Computed values

Task: estimate the r²SCAN result for the (1 1 0) facet of Ca-Pd-In compound Ca₅Pd₂In [#140] (outermost layer 2 Ca, subsurface Ca₂In₂).
Answer: work function 2.97 eV

Task: estimate the r2SCAN+rVV10 result for the (101) surface of SrZnBi2 [I4/mmm] (ending in Bi over Bi and Zn).
Answer: work function 4.09 eV

Task: estimate the r²SCAN result for the (0 0 1) facet of Co-Al compound Co₅Al₃ [#65] (outermost layer Co₂Al₂, subsurface Co₃Al).
Answer: work function 4.75 eV

Task: estimate the r²SCAN result for the (1 1 0) facet of Hf-Ni compound HfNi₅ [#216] (outermost layer half a plane of Ni, subsurface HfNi₃).
Answer: work function 4.25 eV

Task: estimate the r²SCAN result for the (210) surface of TaCoSi [Pnma] (ending in Si over Ta).
Answer: work function 4.67 eV

Task: estimate the r²SCAN result for the (112̄1) facet of LaRu₃Si₂ (lanthanum ruthenium silicide) [#191] (outermost layer Ru, subsurface LaRu₂Si₂).
Answer: work function 4.44 eV

Q: What does r²SCAN give for a (1 1 0)-oriented GeV₄Se₈ surface [#119] (outermost layer 2 Se, subsurface 2 Se and 2 V)?
A: The work function is 5.09 eV.

Q: What does r²SCAN give for the (101̄0) facet of Zr₆MnSe₂ (zirconium manganese selenide) [#189] (outermost layer Zr, subsurface Se, Zr and Zr₂Mn)?
A: The work function is 3.38 eV.